Formula; Space group; Functional; Result
K₂TiI₂Br₄; C2/m; r2SCAN+rVV10; "average QTAIM charge of K 0.86 e; average QTAIM charge of Ti 1.89 e; average QTAIM charge of I -0.56 e; average QTAIM charge of Br -0.62 e"
Zr₃Ni₄As₄ (zirconium nickel arsenide); Pm; r2SCAN meta-GGA; "average QTAIM charge of Zr 1.60 e; average QTAIM charge of Ni -0.20 e; average QTAIM charge of As -1.00 e"
intermetallic LaTa₂Ir₂; I4/mmm; r2SCAN meta-GGA; "average QTAIM charge of La 1.52 e; average QTAIM charge of Ta 1.22 e; average QTAIM charge of Ir -1.98 e"
ZrCu₄Ge₂ (zirconium copper germanide); P4₂/mnm; r2SCAN meta-GGA; "average QTAIM charge of Zr 1.59 e; average QTAIM charge of Cu -0.08 e; average QTAIM charge of Ge -0.64 e"
Cs2SnTe4; Pnma; r2SCAN+rVV10; "average QTAIM charge of Cs 0.77 e; average QTAIM charge of Sn 0.72 e; average QTAIM charge of Te -0.57 e"
intermetallic ZrFePt₆; P4/mmm; r2SCAN meta-GGA; "average QTAIM charge of Zr 1.95 e; average QTAIM charge of Fe 1.05 e; average QTAIM charge of Pt -0.50 e"
Ti4MnRh5; P4/mmm; r2SCAN meta-GGA; "average QTAIM charge of Ti 1.48 e; average QTAIM charge of Mn 0.74 e; average QTAIM charge of Rh -1.33 e"
intermetallic Ni₂IrZn; Pmm2; r2SCAN meta-GGA; "average QTAIM charge of Ni 0.06 e; average QTAIM charge of Ir -0.54 e; average QTAIM charge of Zn 0.41 e"
intermetallic MgNi₂Cu₃; P6/mmm; r2SCAN meta-GGA; "average QTAIM charge of Mg 1.61 e; average QTAIM charge of Ni -0.50 e; average QTAIM charge of Cu -0.20 e"
MnTeF₂; R3̄m; r2SCAN+U+rVV10; "average QTAIM charge of Mn 1.64 e; average QTAIM charge of Te 0.02 e; average QTAIM charge of F -0.83 e"
BaPb2Sn3Se6; C2/m; r2SCAN+rVV10; "average QTAIM charge of Ba 1.41 e; average QTAIM charge of Pb 0.91 e; average QTAIM charge of Sn 0.94 e; average QTAIM charge of Se -1.01 e"
intermetallic Ti₄MnPd₃; P4/mmm; r2SCAN meta-GGA; "average QTAIM charge of Ti 1.27 e; average QTAIM charge of Mn -1.26 e; average QTAIM charge of Pd -1.27 e"
intermetallic YMg₄Pd; Pmma; r2SCAN meta-GGA; "average QTAIM charge of Y 1.32 e; average QTAIM charge of Mg 0.78 e; average QTAIM charge of Pd -4.20 e"
intermetallic WPdPt; Imm2; r2SCAN meta-GGA; "average QTAIM charge of W 1.06 e; average QTAIM charge of Pd -0.34 e; average QTAIM charge of Pt -0.72 e"
intermetallic MgPdSn; P6̄2m; r2SCAN meta-GGA; "average QTAIM charge of Mg 1.60 e; average QTAIM charge of Pd -1.34 e; average QTAIM charge of Sn -0.26 e"
SrCaCu₂Ge₂ (strontium calcium copper germanide); P3̄m1; r2SCAN meta-GGA; "average QTAIM charge of Sr 1.39 e; average QTAIM charge of Ca 1.43 e; average QTAIM charge of Cu -0.44 e; average QTAIM charge of Ge -0.96 e"
intermetallic Ti₂Ni₄GaAl; P3̄m1; r2SCAN meta-GGA; "average QTAIM charge of Ti 1.48 e; average QTAIM charge of Ni -1.21 e; average QTAIM charge of Ga 0.08 e; average QTAIM charge of Al 1.79 e"
BaCrN₂ (barium chromium nitride); Cmce; r2SCAN meta-GGA; "average QTAIM charge of Ba 1.43 e; average QTAIM charge of Cr 1.53 e; average QTAIM charge of N -1.48 e"
Y₅SnTe₄ (yttrium tin telluride); I4/m; r2SCAN+rVV10; "average QTAIM charge of Y 1.66 e; average QTAIM charge of Sn -2.08 e; average QTAIM charge of Te -1.55 e"
Ac₂ScInO₆ (actinium scandium indium oxide); P2₁/c; r2SCAN meta-GGA; "average QTAIM charge of Sc 2.07 e; average QTAIM charge of In 1.92 e; average QTAIM charge of Ac 2.27 e; average QTAIM charge of O -1.42 e"
La₂ScP₃ (lanthanum scandium phosphide); P3̄m1; r2SCAN meta-GGA; "average QTAIM charge of La 1.69 e; average QTAIM charge of Sc 1.74 e; average QTAIM charge of P -1.71 e"
intermetallic Ru₂GaAl; P4/mmm; r2SCAN meta-GGA; "average QTAIM charge of Ru -1.30 e; average QTAIM charge of Ga 0.53 e; average QTAIM charge of Al 2.07 e"
intermetallic RuIr₂Sn₇; Fmm2; r2SCAN meta-GGA; "average QTAIM charge of Ru -0.81 e; average QTAIM charge of Ir -1.29 e; average QTAIM charge of Sn 0.49 e"
La₂Pd₁₂Sb₇ (lanthanum palladium antimonide); P3̄; r2SCAN meta-GGA; "average QTAIM charge of La 1.60 e; average QTAIM charge of Pd -0.40 e; average QTAIM charge of Sb 0.23 e"
KLuTa₆Cl₁₈ (potassium lutetium tantalum chloride); R3; r2SCAN meta-GGA; "average QTAIM charge of K 0.90 e; average QTAIM charge of Lu 2.16 e; average QTAIM charge of Ta 1.44 e; average QTAIM charge of Cl -0.65 e"
intermetallic Cu₅ZnIn₂; P4/mmm; r2SCAN meta-GGA; "average QTAIM charge of Cu -0.15 e; average QTAIM charge of Zn 0.15 e; average QTAIM charge of In 0.30 e"
Ca2PtCu; P21/m; r2SCAN meta-GGA; "average QTAIM charge of Ca 1.35 e; average QTAIM charge of Pt -1.87 e; average QTAIM charge of Cu -0.84 e"
Cd₄OF₆; P4₂/nmc; r2SCAN meta-GGA; "average QTAIM charge of Cd 1.46 e; average QTAIM charge of O -1.20 e; average QTAIM charge of F -0.77 e"
Li2V2(PO4)3; P21/c; r2SCAN+U; "average QTAIM charge of Li 0.91 e; average QTAIM charge of V 2.21 e; average QTAIM charge of P 3.91 e; average QTAIM charge of O -1.50 e"
intermetallic La₂Pd₃Sn₅; Ibam; r2SCAN meta-GGA; "average QTAIM charge of La 1.50 e; average QTAIM charge of Pd -0.90 e; average QTAIM charge of Sn -0.06 e"
intermetallic Sc₆PtBi₂; P6̄2m; r2SCAN meta-GGA; "average QTAIM charge of Sc 1.33 e; average QTAIM charge of Pt -3.67 e; average QTAIM charge of Bi -2.17 e"
RbZn₄SbO₇; P6₃mc; r2SCAN meta-GGA; "average QTAIM charge of Rb 0.85 e; average QTAIM charge of Zn 1.30 e; average QTAIM charge of Sb 3.05 e; average QTAIM charge of O -1.30 e"